Compound  Case  Functional  Remark  Result
distorted form of the adsorbate-free c-TaN(100) surface  surface Ta atom (bonded to 5 N, and to Br of the adsorbate; 0.5 Å below the adsorbate-free surface's top heavy atom; one of 2 alike) beside reacted Br2 (split into 2 × Br (on Ta)), coverage 0.65 × 10¹⁴ cm⁻²  r2SCAN ΔSCF on r2SCAN+rVV10 geometries  its lab check passed, but had no case like this; the thin slab distorts; the surface is metastable, as it has a lower form; the slab is probably too thin, so it may be 0.4 eV off; its calibration, in a metal, may not carry over; other products may be lower  Ta 4f7/2 BE (vs. E<sub>F</sub>, one-point calibration to experiment) 24.00 eV
clean (110) surface of tantalum  surface Ta atom (bonded to 10 Ta, and to Cl of the adsorbate; level with the adsorbate-free surface's top heavy atom; one of 2 alike) beside the adsorbed product of the step AlCl3 → AlCl2* + Cl*, coverage 0.81 × 10¹⁴ cm⁻²  RPBE ΔSCF on r2SCAN+rVV10 geometries  its lab check passed, but had no case like this; the product may have lower forms  Ta 4f7/2 BE (vs. E<sub>F</sub>, one-point calibration to experiment) 22.05 eV; Ta 4f7/2 chemical shift referenced to the substrate's own Ta 4f7/2 line 0.49 eV
clean α-Al<sub>2</sub>O<sub>3</sub>(0001)  Ta atom (bonded to 4 N, and to O of the surface) of intact adsorbed Ta(NtBu)(NEt2)3, coverage 0.73 × 10¹⁴ cm⁻²  PBEsol ΔSCF on r2SCAN+rVV10 geometries  its lab check passed, but had no case like this; partly dissociated, with a bond stretched by over 18%; its calibration, in a metal, may not carry over; less sure for a transition metal in a compound  Ta 4f7/2 core-level binding energy (CLBE, from the surface's pre-adsorption vacuum level, aligned to one measured peak) 29.62 eV
hydroxylated anatase TiO2(001), with 4.7 terminal OH per nm²  Ta atom (in C8H24N4Ta; bonded to 4 N, and to O of the surface) of the adsorbed product of the step O-H* + Ta(NMe2)5 → O-Ta(NMe2)4* + HNMe2, coverage 0.78 per nm²  PBEsol ΔSCF on r2SCAN+rVV10 geometries  its lab check passed, but had no case like this; the real surface's full reconstruction is left out; its calibration, in a metal, may not carry over; the product may have lower forms; less sure for a transition metal in a compound  Ta 4f7/2 core-level binding energy (CLBE, from the surface's pre-adsorption vacuum level, aligned to one measured peak) 29.96 eV